Formula, Space group, Case, Functional, Remark, Result
FeRu3Pt4, I4/mmm, -, DFT (r2SCAN), not the ground state; doubtful, θD from the mean sound velocity 393.9 K
YPt2Zn3, Imm2, -, DFT (r2SCAN), -, ΔEf -0.76 eV/atom
Al4CS4, Cmc21, -, r²SCAN+rVV10, -, average volume per atom 19.6 Å^3/atom
Mg₂HfO₄, "Fd3̄m, no. 227", at p = 8 GPa, hybrid DFT (HSE06), -, calculated band gap 6.32 eV
Ti₂WIn, "P4/mmm, no. 123", "+3% strain along the [110] axis, no transverse cell relaxation", MS2, -, calculated band gap 0.00 eV
ordered Sn₂ZnS₁.₅Se₁.₅, "P3m1, no. 156", -, DFT (PBEsol), without LO-TO splitting, highest-frequency Γ mode without LO–TO splitting 322 cm-1
Ti₃W₅, "Im3̄m, no. 229", -, DFT (r2SCAN), -, polycrystalline Poisson's ratio ν (Hill average) 0.378; longitudinal wave velocity of the polycrystalline aggregate 4.727 km/s; S-wave velocity of the polycrystalline material 2.092 km/s; θD from the mean sound velocity 279.7 K
K₂CaSn₂S₄, "C2/m, no. 12", biaxially strained by +1.2% in the (100) plane, r²SCAN0+SOC, -, calculated band gap 2.32 eV
MgTlBiCl6, P312, -, RS-DDH, -, calculated band gap 5.52 eV
BaScCuTe₃, "P2₁/m, no. 11", -, DFT (PBEsol), -, average volume per atom 29.3 Å^3/atom
In₃Al₂N₄Sb, "Imm2, no. 44", -, DFT (r2SCAN), without LO-TO splitting, highest-frequency Γ mode without LO–TO splitting 687 cm-1
L10 iron platinum, "P4/mmm, no. 123", -, PBEsol+DMFT, -, largest lasting magnetic moment of any d shell in the paramagnetic regime 2.673 μB; largest instantaneous d-electron local moment 2.873 μB
Cs₂SrSnCl₆, "Fm3̄m, no. 225", -, hybrid DFT (HSE06), -, calculated Eg^dir 4.468 eV
Ba₂Pb₂As₂O, "I4/mmm, no. 139", -, hybrid DFT (HSE06), -, elastic stiffness constant C33 84.17 GPa; elastic stiffness constant C44 20.85 GPa; polycrystalline Poisson's ratio ν (Hill average) 0.255; longitudinal wave velocity of the polycrystalline aggregate 3.466 km/s; S-wave velocity of the polycrystalline material 1.986 km/s; θD from the mean sound velocity 213.4 K
Cu2CdSiTeS3, Cm, -, MACE-MPA-0+D3(BJ) (machine-learned potential), -, S-wave velocity of the polycrystalline material 2.077 km/s; θD from the mean sound velocity 253.1 K
KRb₂BP₂, "I4/mmm, no. 139", -, PET-OMat-S (machine-learned potential), -, lowest optical-branch frequency at the BZ center (negative for an imaginary mode) -52.11 cm-1